[DD-RSH-CAM] α-GeTe (R3m), Re on Ge's site (remark: spin-orbit coupling matters here, and is left out; less sure for a partly filled d or f shell; a charge may not be stable; this method missed its lab check): trap level Et − Ev (2+/+) = 0.13 eV, trap depth Ec − Et (2+/+) = 0.41 eV, trap level Et − Ev (+/0) = 0.27 eV, trap depth Ec − Et (+/0) = 0.27 eV, trap level Et − Ev (0/-) = 0.46 eV, trap depth Ec − Et (0/-) = 0.08 eV
[HSEsol] hafnon (HfSiO4), silicon vacancy, minimum-energy configuration at every charge state (remark: a doubtful state; not checked against measurements): trap level Et − Ev (-/4-) = 3.11 eV, pressure coefficient of the (-1/-4) transition level relative to the valence band maximum = 6 meV/GPa, pressure derivative of the (-1/-4) level depth below the conduction-band minimum = 17 meV/GPa
[dielectric-dependent range-separated hybrid r2SCAN] Se substituting for Te in free-standing monolayer 2H-MoTe2 (remark: the defect holds the carrier little better than the perfect sheet does; such values missed their lab check): trap level Et − Ev (0/-) = 1.89 eV, trap depth Ec − Et (0/-) = 0.01 eV, position of the 0/-1 defect transition level relative to E_vac = -3.51 eV
[DFT-HSE06] N vacancy filled by O2 in a freestanding h-BN monolayer (remark: such values missed their lab check): trap level Et − Ev (+/0) = 0.38 eV, position of the +1/0 defect transition level relative to E_vac = -6.19 eV, trap level Et − Ev (0/-) = 2.37 eV, position of the 0/-1 defect transition level relative to E_vac = -4.20 eV
[DD-RSH-CAM] α-quartz SiO2 (No. 154), rhenium atom occupying a silicon lattice site (remark: spin-orbit coupling matters here, and is left out; less sure for a partly filled d or f shell; the carriers may be the host's own; a charge may not be stable; the host's gap may be too wide): trap level Et − Ev (3+/2+) = 1.15 eV, trap depth Ec − Et (3+/2+) = 9.77 eV
[rev-vdW-DF2] Sc on Mo's site in free-standing monolayer 2H-MoS2 (remark: such values missed their lab check): trap level Et − Ev (-/2-) = 1.84 eV, trap depth Ec − Et (-/2-) = -0.11 eV, position of the -1/-2 defect transition level relative to E_vac = -4.32 eV
[dielectric-dependent range-separated hybrid r2SCAN] carbon atom replacing sulfur in a free-standing GaS monolayer (remark: the defect holds the carrier little better than the perfect sheet does; such values missed their lab check): trap level Et − Ev (2+/+) = 0.21 eV, trap depth Ec − Et (2+/+) = 4.08 eV, position of the +2/+1 defect transition level relative to E_vac = -7.13 eV, trap level Et − Ev (-/2-) = 4.35 eV, trap depth Ec − Et (-/2-) = -0.06 eV, position of the -1/-2 defect transition level relative to E_vac = -2.99 eV
[DD-RSH-CAM] 3C-SiC (F-43m), Nb on Si's site (remark: less sure for a partly filled d or f shell): trap level Et − Ev (+/0) = 2.37 eV, trap depth Ec − Et (+/0) = 0.08 eV
[DFT-r2SCAN] zinc-blende SiGe (F-43m), Cd on Si's site, an ordered alloy, in its lowest form at each charge (remark: not checked against measurements): trap level Et − Ev (-/2-) = 0.41 eV, pressure coefficient of the (-1/-2) transition level relative to the valence band maximum = 2 meV/GPa, pressure derivative of the (-1/-2) level depth below the conduction-band minimum = -20 meV/GPa
[DD-r2SCAN] monoclinic HfO2, cobalt interstitial defect, total magnetization (μB): 2 for q = +3, 1 for q = +2: trap level Et − Ev (3+/2+) = 1.51 eV, trap depth Ec − Et (3+/2+) = 5.07 eV
[DFT-HSE06] C (Fd-3m), Cu on C's site, net spin 2 μB at charge -1 and 1 μB at charge -2: trap level Et − Ev (-/2-) = 4.00 eV, trap depth Ec − Et (-/2-) = 1.29 eV
[DFT-r2SCAN] N on O's site in amorphous Ga-Zn oxide (Ga:Zn = 1:5), at an O site originally bonded to Ga at 1.82 Å, Ga at 1.84 Å, Zn at 1.98 Å (remark: a learned potential made the glass; not checked against measurements, and a related check on crystals missed; one site in one model; the holes would rather be in the valence band): trap level Et − Ev (+/-) = -0.19 eV
[PBEsol on r2SCAN geometries] excess Al atom in non-crystalline MgSiO3, averaged over the lowest-energy site in each cell (remark: not checked against measurements; a learned potential made the glass; charge or spin leaves the guest in some cells): trap level Et − Ev (+/0) = 3.54 eV
[DFT-HSE06] monoclinic HfZrO4 (No. 4), cerium atom occupying a zirconium lattice site, chemically ordered alloy (remark: less sure for a partly filled d or f shell; a charge may not be stable; the carriers may be the host's own; the host's gap may be too narrow; not checked against measurements): trap level Et − Ev (-/2-) = 5.62 eV, trap depth Ec − Et (-/2-) = 0.13 eV
[r2SCAN with HSE06 band edges] tetragonal PbTiO3 (P4mm), interstitial As (remark: a lower state may be missing; the host's gap is unsure): trap level Et − Ev (3+/-) = 2.08 eV, trap depth Ec − Et (3+/-) = 0.98 eV
[DFT-HSE06] wurtzite AlN (No. 186), carbon atom occupying a nitrogen lattice site, total magnetization (μB): 0 for q = +3, 1 for q = +2 (remark: one charge is never the lowest (negative U); the spin is unsure): trap level Et − Ev (3+/2+) = 0.47 eV, trap depth Ec − Et (3+/2+) = 5.12 eV